Computed values

| Crystal | Case | Method | Remark | Result |
|---|---|---|---|---|
| a-InGaO (In:Ga = 1:1) | In atom (bonded to 4 O; 3.81 Å from the defect) at an O vacancy holding two H (charge 0; as two H on metals; the missing O was bonded to 2 In and 2 Ga; nearest metals Ga at 2.2 Å, Ga at 2.2 Å, In at 2.3 Å, In at 2.8 Å and In at 3.4 Å) | LAK on r²SCAN geometries | such values missed their lab check, which had only other elements; a learned potential made the glass; the sign means little, as η is near 1 | quadrupole coupling constant C_Q of ¹¹⁵In 228 MHz |
| amorphous In-Ga-Zn oxide (In:Ga:Zn = 5:1:3) | In atom (bonded to 5 O at 2.09 to 2.21 Å), defect-free, quenched sample 5 | LAK on r²SCAN geometries | such values missed their lab check, which had only other elements; a learned potential made the glass | quadrupole coupling constant C_Q of ¹¹⁵In 229 MHz |
| amorphous In-Ga-Zn oxide (In:Ga:Zn = 10:1:1) | In atom (bonded to 6 O at 2.09 to 2.40 Å) (the higher in coupling of 2 such), defect-free, quenched sample 6 | r²SCAN with semicore states | such values missed their lab check, which had only other elements; a learned potential made the glass | quadrupole coupling constant C_Q of ¹¹⁵In 281 MHz |
| amorphous mixed oxide of indium, gallium and zinc in the atomic proportions 2:1:3 | In atom (neighbours O at 2.09, 2.13, 2.22, 2.26 and 2.33 Å; H at 1.92 Å; nearest metal Zn at 2.92 Å; 1.92 Å from the defect) at interstitial H (charge -1; as H on metal; nearest metals In at 1.9 Å, In at 2.0 Å, In at 3.0 Å, Zn at 3.5 Å and Zn at 3.6 Å) | HSE06 on r²SCAN geometries | such values missed their lab check, which had only other elements; a learned potential made the glass; usually not the lowest form at this charge; includes a lasting rearrangement of the glass | quadrupole coupling constant C_Q of ¹¹⁵In 128 MHz; asymmetry η<sub>Q</sub> of the quadrupole coupling tensor 0.86 |
| a-InZnO (In:Zn = 5:1) | In atom (bonded to 6 O; 2.57 Å from the defect) at interstitial H (charge +1; as a hydroxyl; nearest metals Zn at 2.5 Å, In at 2.6 Å, In at 2.6 Å, In at 3.0 Å and Zn at 3.2 Å) | LAK on r²SCAN geometries | such values missed their lab check, which had only other elements; a learned potential made the glass | quadrupole coupling constant C_Q of ¹¹⁵In 228 MHz |
| amorphous In-Zn oxide (In:Zn = 1:3) | In atom (bonded to 5 O; 3.64 Å from the defect) at an O vacancy holding one H (charge -1; as H on metal; the missing O was bonded to 1 In and 3 Zn; nearest metals In at 1.7 Å, Zn at 1.9 Å, Zn at 2.0 Å, Zn at 2.2 Å and Zn at 3.1 Å) | LAK on r²SCAN geometries | such values missed their lab check, which had only other elements; a learned potential made the glass; it may ionize in a larger cell; metals trap two of the electrons, and in HSE06 such forms are almost never as stable as charge +1 | quadrupole coupling constant C_Q of ¹¹⁵In 310 MHz |
| a-InGaO (In:Ga = 3:1) | In atom (bonded to 6 O; 3.51 Å from the defect) at an O vacancy holding two H (charge 0; as two H on metals; the missing O was bonded to 2 In and 2 Ga; nearest metals Ga at 1.8 Å, In at 2.3 Å, Ga at 2.5 Å, In at 2.6 Å and Ga at 3.5 Å) | LAK on r²SCAN geometries | such values missed their lab check, which had only other elements; a learned potential made the glass | quadrupole coupling constant C_Q of ¹¹⁵In -82 MHz |
| amorphous In-Zn oxide (In:Zn = 2:1) | In atom (bonded to 6 O; to 5 O without the defect; 3.40 Å from the defect) at an O vacancy holding one H (charge +1; as H on metal; the missing O was bonded to 1 In and 2 Zn; nearest metals Zn at 1.9 Å, In at 1.9 Å, Zn at 2.4 Å, In at 3.4 Å and In at 3.5 Å) | DFT-r2SCAN | such values missed their lab check, which had only other elements; a learned potential made the glass | quadrupole coupling constant C_Q of ¹¹⁵In -260 MHz; asymmetry η<sub>Q</sub> of the quadrupole coupling tensor 0.60 |
| amorphous mixed oxide of indium, gallium and zinc in the atomic proportions 3:2:1 | In atom (bonded to 4 O and 1 H; to 4 O without the defect; 2.13 Å from the defect) at interstitial H (charge -1; as H on metal; nearest metals Ga at 1.7 Å, In at 2.1 Å, In at 2.1 Å, In at 2.9 Å and Ga at 3.2 Å) | DFT-r2SCAN | such values missed their lab check, which had only other elements; a learned potential made the glass; usually not the lowest form at this charge | quadrupole coupling constant C_Q of ¹¹⁵In 272 MHz; asymmetry η<sub>Q</sub> of the quadrupole coupling tensor 0.17 |
| amorphous mixed oxide of indium, gallium and zinc in the atomic proportions 3:1:1 | In atom (bonded to 6 O; 3.24 Å from the defect) at an O vacancy holding one H (charge -1; as H on metal; the missing O was bonded to 2 In and 2 Zn; nearest metals Zn at 1.7 Å, In at 1.9 Å, Zn at 2.2 Å, In at 2.4 Å and Zn at 3.3 Å) | DFT-r2SCAN | such values missed their lab check, which had only other elements; a learned potential made the glass; it may ionize in a larger cell; metals trap two of the electrons, and in HSE06 such forms are almost never as stable as charge +1; the sign means little, as η is near 1 | quadrupole coupling constant C_Q of ¹¹⁵In -187 MHz; asymmetry η<sub>Q</sub> of the quadrupole coupling tensor 0.94 |
| amorphous In-Zn oxide (In:Zn = 1:2) | In atom (bonded to 5 O at 2.13 to 2.20 Å), defect-free, quenched sample 6 | LAK on r²SCAN geometries | such values missed their lab check, which had only other elements; a learned potential made the glass | quadrupole coupling constant C_Q of ¹¹⁵In 246 MHz |
| amorphous mixed oxide of indium, gallium and zinc in the atomic proportions 1:2:1 | In atom (bonded to 4 O; to 5 O without the defect; 2.44 Å from the defect) at an O vacancy (charge +2; the missing O was bonded to 2 In and 1 Ga; nearest metals Ga at 2.4 Å, In at 2.4 Å, In at 2.4 Å, Zn at 3.0 Å and In at 3.6 Å) | DFT-r2SCAN | such values missed their lab check, which had only other elements; a learned potential made the glass | quadrupole coupling constant C_Q of ¹¹⁵In -309 MHz; asymmetry η<sub>Q</sub> of the quadrupole coupling tensor 0.25 |
| amorphous In-Ga oxide (In:Ga = 2:1) | In atom (bonded to 6 O; 2.78 Å from the defect) at interstitial H (charge +1; as a hydroxyl; nearest metals In at 2.6 Å, In at 2.8 Å, In at 2.8 Å, Ga at 3.3 Å and In at 3.6 Å) | DFT-r2SCAN | such values missed their lab check, which had only other elements; a learned potential made the glass; the sign means little, as η is near 1 | quadrupole coupling constant C_Q of ¹¹⁵In -238 MHz; asymmetry η<sub>Q</sub> of the quadrupole coupling tensor 0.94 |
| In<sub>2</sub>O<sub>3</sub> in the amorphous phase | In atom (bonded to 5 O; 2.77 Å from the defect) at an O vacancy holding two H (charge +2; as one H on metal and a hydroxyl; the missing O was bonded to 4 In; nearest metals In at 2.1 Å, In at 2.1 Å, In at 2.4 Å, In at 2.6 Å and In at 3.5 Å) | LAK on r²SCAN geometries | such values missed their lab check, which had only other elements; a learned potential made the glass | quadrupole coupling constant C_Q of ¹¹⁵In -171 MHz |
| amorphous mixed oxide of indium, gallium and zinc in the atomic proportions 2:1:1 | In atom (neighbours O at 2.15, 2.15, 2.18, 2.25 and 2.39 Å; H at 1.84 Å; nearest metal Zn at 3.22 Å; 1.84 Å from the defect) at interstitial H (charge -1; as H on metal; nearest metals In at 1.8 Å, Ga at 1.9 Å, Ga at 2.7 Å, Ga at 3.2 Å and In at 3.2 Å) | DFT-r2SCAN | such values missed their lab check, which had only other elements; a learned potential made the glass; the structure isn't a minimum in HSE06; usually not the lowest form at this charge; includes a lasting rearrangement of the glass | quadrupole coupling constant C_Q of ¹¹⁵In -122 MHz; asymmetry η<sub>Q</sub> of the quadrupole coupling tensor 0.50 |
| a-InZnO (In:Zn = 1:1) | In atom (bonded to 5 O; 3.76 Å from the defect) at an O vacancy (charge 0; the missing O was bonded to 1 In and 3 Zn; nearest metals In at 1.5 Å, Zn at 1.9 Å, Zn at 2.2 Å, Zn at 2.9 Å and Zn at 3.3 Å) | DFT-r2SCAN | such values missed their lab check, which had only other elements; a learned potential made the glass | quadrupole coupling constant C_Q of ¹¹⁵In 173 MHz; asymmetry η<sub>Q</sub> of the quadrupole coupling tensor 0.83 |
| a-InZnO (In:Zn = 1:5) | In atom (bonded to 5 O at 2.08 to 2.28 Å), sample 5, generated by quenching, no defect introduced | LAK on r²SCAN geometries | such values missed their lab check, which had only other elements; a learned potential made the glass | quadrupole coupling constant C_Q of ¹¹⁵In 331 MHz |
| amorphous mixed oxide of indium, gallium and zinc in the atomic proportions 4:1:1 | In atom (bonded to 6 O; to 5 O without the defect; 3.60 Å from the defect) at interstitial H (charge -1; as H on metal; nearest metals Zn at 1.7 Å, In at 1.9 Å, In at 3.1 Å, Zn at 3.2 Å and In at 3.2 Å) | DFT-r2SCAN | such values missed their lab check, which had only other elements; a learned potential made the glass; usually not the lowest form at this charge | quadrupole coupling constant C_Q of ¹¹⁵In -196 MHz; asymmetry η<sub>Q</sub> of the quadrupole coupling tensor 0.70 |
| amorphous In-Ga-Zn oxide (In:Ga:Zn = 2:1:2) | In atom (bonded to 6 O; 3.04 Å from the defect) at interstitial H (charge +1; as a hydroxyl; nearest metals Zn at 2.4 Å, Zn at 2.5 Å, Zn at 2.5 Å, In at 2.6 Å and In at 3.0 Å) | LAK on r²SCAN geometries | such values missed their lab check, which had only other elements; a learned potential made the glass; includes a lasting rearrangement of the glass | quadrupole coupling constant C_Q of ¹¹⁵In 179 MHz |
| amorphous mixed oxide of indium, gallium and zinc in the atomic proportions 1:4:1 | In atom (bonded to 6 O; 2.58 Å from the defect) at an O vacancy holding two H (charge +2; as one H on metal and a hydroxyl; the missing O was bonded to 3 Ga; nearest metals Ga at 1.5 Å, Zn at 2.9 Å, Ga at 3.0 Å, Ga at 3.0 Å and Ga at 3.0 Å) | LAK on r²SCAN geometries | such values missed their lab check, which had only other elements; a learned potential made the glass; includes a lasting rearrangement of the glass; the sign means little, as η is near 1 | quadrupole coupling constant C_Q of ¹¹⁵In -162 MHz |
| amorphous mixed oxide of indium, gallium and zinc in the atomic proportions 2:3:1 | In atom (bonded to 5 O at 2.07 to 2.23 Å) (the lower in coupling of 2 such), sample 4, generated by quenching, no defect introduced | r²SCAN with semicore states | such values missed their lab check, which had only other elements; a learned potential made the glass; the sign means little, as η is near 1 | quadrupole coupling constant C_Q of ¹¹⁵In 221 MHz |
| amorphous mixed oxide of indium, gallium and zinc in the atomic proportions 1:3:2 | In atom (bonded to 6 O; 3.35 Å from the defect) at an O vacancy holding two H (charge 0; as two H on metals; the missing O was bonded to 2 Ga and 2 Zn; nearest metals Zn at 1.9 Å, Ga at 2.0 Å, Ga at 2.1 Å, Zn at 2.4 Å and Zn at 3.4 Å) | LAK on r²SCAN geometries | such values missed their lab check, which had only other elements; a learned potential made the glass | quadrupole coupling constant C_Q of ¹¹⁵In 221 MHz |
| amorphous In-Ga-Zn oxide (In:Ga:Zn = 1:3:6) | In atom (bonded to 5 O; 3.62 Å from the defect) at an O vacancy (charge +2; the missing O was bonded to 1 Ga and 2 Zn; nearest metals Zn at 2.3 Å, Zn at 2.4 Å, Ga at 2.5 Å, Zn at 2.9 Å and Ga at 3.0 Å) | LAK on r²SCAN geometries | such values missed their lab check, which had only other elements; a learned potential made the glass | quadrupole coupling constant C_Q of ¹¹⁵In 171 MHz |
| a-InGaO (In:Ga = 1:5) | In atom (with a share of the trapped electrons; neighbours O at 2.11, 2.19, 2.24 and 2.30 Å; nearest metal Ga at 2.62 Å; 3.51 Å from the defect) at an O vacancy holding one H (charge -1; as H on metal; the missing O was bonded to 3 Ga; nearest metals Ga at 1.9 Å, Ga at 2.1 Å, Ga at 2.2 Å, Ga at 3.2 Å and Ga at 3.3 Å) | DFT-r2SCAN | such values missed their lab check, which had only other elements; a learned potential made the glass; metals trap two of the electrons, and in HSE06 such forms are almost never as stable as charge +1 | quadrupole coupling constant C_Q of ¹¹⁵In 342 MHz; asymmetry η<sub>Q</sub> of the quadrupole coupling tensor 0.33 |
| a-InGaZnO<sub>4</sub> (cooling rate 270 K/ps) | In atom (bonded to 6 O; 3.85 Å from the defect) at an O vacancy with one H 3.5 Å away (charge -1; as H on metal; the missing O was bonded to 1 In and 3 Zn; the metals nearest to the vacant site are In at 1.6 Å, In at 1.8 Å, Zn at 2.0 Å, Zn at 3.6 Å and In at 3.9 Å) | LAK on r²SCAN geometries | such values missed their lab check, which had only other elements; a learned potential made the glass; metals trap two of the electrons, and in HSE06 such forms are almost never as stable as charge +1; includes a lasting rearrangement of the glass | quadrupole coupling constant C_Q of ¹¹⁵In 160 MHz |
| amorphous In-Ga oxide (In:Ga = 1:2) | In atom (bonded to 4 O; to 6 O without the defect; 3.30 Å from the defect) at interstitial H (charge -1; as a hydroxyl; nearest metals Ga at 2.5 Å, In at 2.6 Å, Ga at 2.8 Å, In at 2.9 Å and Ga at 2.9 Å) | HSE06 on r²SCAN geometries | such values missed their lab check, which had only other elements; a learned potential made the glass; metals trap two of the electrons, and in HSE06 such forms are almost never as stable as charge +1; includes a lasting rearrangement of the glass | quadrupole coupling constant C_Q of ¹¹⁵In -352 MHz |
| amorphous mixed oxide of indium, gallium and zinc in the atomic proportions 5:1:6 | In atom (bonded to 5 O; 3.86 Å from the defect) at interstitial H (charge +1; as a hydroxyl; nearest metals Zn at 2.4 Å, Ga at 2.6 Å, Zn at 2.6 Å, Zn at 2.7 Å and In at 2.8 Å) | LAK on r²SCAN geometries | such values missed their lab check, which had only other elements; a learned potential made the glass | quadrupole coupling constant C_Q of ¹¹⁵In -256 MHz |